Calculated properties

With r2SCAN with HSE06 band edges, we obtain for the point defect Cl_O in zirconium diphosphate in Pnnm, #58 (Wyckoff site 8h, x = 0.2, y = 0.93, z = 0.27, growth conditions giving the lowest defect formation energy) (remark: The perfect crystal gains by a distortion that a defect or a carrier set off in another calculation, so it is probably unstable at 0 K, and these numbers are for the undistorted form) a formation energy with the Fermi level at midgap of 0.39 eV.

Calculations on MnAu4Al2 in I4/mmm with r2SCAN yield an Au-site V_zz of 10.3 ×10²¹ V/m² and an asymmetry parameter of the electric field gradient at Au of 0.24.

Calculations on TbIr4B4 in P42/n with r2SCAN yield an A_U of 3.3.

With r2SCAN+U, we obtain for Mn3AlO6 in P-1 a formation enthalpy of -2.27 eV per atom.

With r2SCAN, we obtain for Hf3NiIr2ZnGa2 in Amm2, #38 an Ir quadrupolar coupling constant C_Q (absolute value) of 699 MHz and a max. NQR freq. (Ir) of 350 MHz.

Calculations on SrAuSbTe3 in P21/m with r2SCAN+rVV10 yield an Au-site V_zz of -5.28 ×10²¹ V/m² and an asymmetry parameter of the electric field gradient at Au of 0.76.

With r2SCAN + spin-orbit coupling, we obtain for NiCu3 in R-3m, #166 a magnetic anisotropy constant K of 0.048 MJ/m³ and a magnetic anisotropy energy (MAE) of 0.013 meV per magnetic atom.

Calculations on the platinum silicide/InGaP2(001) interface with r2SCAN with HSE06 band edges (remark: this method failed a lab check: a barrier's change between two contacts on one III–V crystal; this method failed a lab check: a barrier's change between two nitrides or other such compounds on Si or Ge) yield an n-type Schottky barrier height of 0.99 eV and a p-type Schottky barrier height of 0.74 eV.

With r2SCAN, we obtain for SrIrO3 in R-3c, #167 an Ir-site V_zz of 6.93 ×10²¹ V/m² and an asymmetry parameter of the electric field gradient at Ir of 0.00.

Calculations on Mg8PdAu2 in C2/m, #12 with r2SCAN yield an Au-site V_zz of 8.95 ×10²¹ V/m² and an asymmetry parameter of the electric field gradient at Au of 0.85.

With OFR2, we obtain for MgCu2 in Fd-3m, #227 a polycrystalline shear modulus G of 42.8 GPa, a polycrystalline elastic modulus E of 113 GPa, an isotropic Poisson's ratio of 0.322, a second-order elastic constant C11 of 150 GPa, a second-order elastic constant C12 of 83.6 GPa and a second-order elastic constant C13 of 83.6 GPa. Experiment gives it a shear modulus of 36 GPa (Voigt average from measured stiffnesses), a C11 of 123 GPa and a C12 of 71.7 GPa.

With r2SCAN, we obtain for NiAuSn6 in R-3, #148 an Au-site V_zz of 4.72 ×10²¹ V/m² and an asymmetry parameter of the electric field gradient at Au of 0.00.

With r2SCAN, we obtain for recoil-free γ-ray resonance absorption by iridium-193 in Ir2CuZn in C2/m, #12 a quadrupolar splitting for Ir of 1.03 mm/s, an Ir-site V_zz of 6.67 ×10²¹ V/m² and an asymmetry parameter of the electric field gradient at Ir of 0.05.

Calculations on As on In's site in In3AlAs4 in P-43m with HSE06 yield a zero-phonon line (ZPL) for electron capture at q = +2 of 0.56 eV, a Franck–Condon shift for electron capture at charge +2 of 0.18 eV, a mean energy of the phonons coupled to electron capture by a center of charge +2 of 26 meV, an emission peak energy for radiative electron capture in charge state +2 of 0.38 eV and a luminescence band width at 300 K for capture of an electron by the defect with charge +2 of 0.24 eV.

With r2SCAN+rVV10, we obtain for Ba4PdI4 in C2/m, #12 a DOS(E_F) of 0.12 per eV per atom and a bare Sommerfeld coefficient of 2.52 mJ/(mol K²).

Calculations on recoil-free γ-ray resonance absorption by iridium-193 in La4Ir2Ge in I-42d, #122 with r2SCAN yield a quadrupolar splitting for Ir of -4.85 mm/s, an Ir-site V_zz of -31.2 ×10²¹ V/m² and an asymmetry parameter of the electric field gradient at Ir of 0.23.

With r2SCAN + spin-orbit coupling, we obtain for Zr2MnGa in P4/mmm, #123 a Zr orbital moment for magnetization along the c axis of -0.016 μ_B, a Mn orbital moment for magnetization along the c axis of -0.004 μ_B, a Zr orbital moment for magnetization along the a axis of -0.010 μ_B and a Mn orbital moment for magnetization along the a axis of 0.003 μ_B.

Calculations on Nb on Zr's site in ZrTiO4 in P2/c (in the growth that favours it most) with r2SCAN with HSE06 band edges (remark: further charges may be stable) yield a formation energy at the VBM for charge state +1 of -3.00 eV and a formation energy at the VBM for charge state 0 of 0.59 eV.

Calculations on the point defect La_Ba in NaBa3TaO6 in R-3c, #167 (growth conditions most conducive to defect formation) with r2SCAN with HSE06 band edges (remark: further charges may be stable) yield a formation energy with the Fermi level at midgap of -0.94 eV.

With HSE06, we obtain for the point defect N_i in antiperovskite Ca3BiN in Pm-3m, #221 a (+1/0) charge transition level above the VBM of 0.39 eV, a (+1/0) charge transition level below the CBM of 0.66 eV, a (0/-1) charge transition level above the VBM of 0.59 eV and a (0/-1) charge transition level below the CBM of 0.46 eV.

Calculations on AuIn6Bi2 in P2/m, #10 with r2SCAN+rVV10 yield an Au-site V_zz of -1.65 ×10²¹ V/m², an asymmetry parameter of the electric field gradient at Au of 0.81, an Au quadrupolar coupling constant C_Q (absolute value) of 21.8 MHz and a max. NQR freq. (Au) of 12.0 MHz.

With r2SCAN + spin-orbit coupling, we obtain for CaRhIn4 in Pmma, #51 (remark: The undoped crystal's own electrons and holes change the coefficient by 10 μV/K or more up to 10²⁰ per cm³ at 300 K, up to 10²¹ at 600 K and up to 10²¹ at 900 K, and the second set's often at heavier doping and lower temperature too. Those values hang on the overlap, and on giving electrons and holes the same relaxation time. HSE06 gives these bands no gap) an intrinsic Seebeck coefficient along the a axis at 300 K of 2 uV/K, an intrinsic Seebeck coefficient along the a axis at 600 K of 7 uV/K, an intrinsic Seebeck coefficient along the a axis at 900 K of 12 uV/K, an intrinsic S_bb(300 K) of 2 uV/K, an intrinsic S_bb(600 K) of 3 uV/K and an intrinsic S_bb(900 K) of 5 uV/K.

Calculations on free carriers (electrons) in Ba3LaScS6 in R-3c, #167 with HSE06 + spin-orbit coupling yield a Seebeck coefficient (1e+21 cm⁻³ doping, 900 K) of -125 uV/K.

With r2SCAN+rVV10 with HSE06 band edges, we obtain for LaZn5(10-10) (P6/mmm) on a CaAgAs(10-10) (P-62m) substrate (remark: this method failed a lab check: a barrier's change between two metals on one substrate) an n-type Schottky barrier height of -0.09 eV and a p-type Schottky barrier height of 0.15 eV.